YAg2Al2 (space group I4/mmm) | r2SCAN | distance between the nearest silver and aluminum atoms: 2.59 angstrom | distance between the nearest yttrium and silver atoms: 3.24 angstrom
Ta₂VIr (space group P4₂/mmc) | r2SCAN | nearest-neighbour V–V distance: 2.48 angstrom | nearest-neighbour Ta–Ta distance: 2.52 angstrom | distance between the nearest tantalum and iridium atoms: 2.79 angstrom
Rb₃LaSm₂Te₆ (space group C2/m) | r2SCAN+rVV10 | distance between the nearest samarium and tellurium atoms: 3.16 angstrom | distance between the nearest lanthanum and tellurium atoms: 3.23 angstrom | distance between the nearest rubidium and tellurium atoms: 3.59 angstrom
Ca₂Pd₃In (space group R-3m) | r2SCAN | distance between the nearest palladium and indium atoms: 2.71 angstrom | distance between the nearest calcium and palladium atoms: 3.14 angstrom